DFT results

Task: estimate the PBEsol result for ScCo₂Ge₂ in I4/mmm, No. 139 (wavelength: 633, thickness: 10).
Answer: a* − b* 10

Task: estimate the r2SCAN+rVV10, averaged at 300 K result for CsGeI₂Br in Pm, No. 6.
Answer: mean hole effective mass m_h* 0.10 m0

Q: What does r²SCAN give for ordered MgIn₀.₅Ga₀.₅ in Pmma, No. 51 (no spin)?
A: The mass density is 4.71 g cm⁻³, the E_coh per atom is 2.28 eV/atom and the density of states at the Fermi energy is 0.34 per eV per atom.

Task: estimate the a calculation of effective masses (r2SCAN on HSE06's structure, without spin-orbit coupling) result for RbAcO₂ in R-3m, No. 166.
Answer: ⟨m_h*⟩ (r²SCAN) 1.34 m0, electron density-of-states effective mass 0.39 m0, minimum directional electron effective mass 0.38 m0, electron effective mass in the heaviest direction 0.45 m0, energy separation to the next conduction band at the CBM 2.45 eV and m*_DOS,h 3.91 m0